Q: What does r2SCAN give for the undissociated 60° dislocation in GaAs (gallium(III) arsenide) [F-43m] (Burgers vector 1/2⟨110⟩, line along ⟨110⟩, glide plane (111), core structure: Ga core: glide set, with a 5/7 ring and a single period; As core: glide set, with a 5/7 ring and its core atoms paired along the line, dipole array with cores 20 Å apart) (remark: not checked against measurements)?
A: The shortest Ga-As bond length at the Ga core is 2.38 Å, the largest Ga–As bond distance at the Ga core is 2.65 Å and the Ga-Ga bond length at the Ga core is 2.42 Å.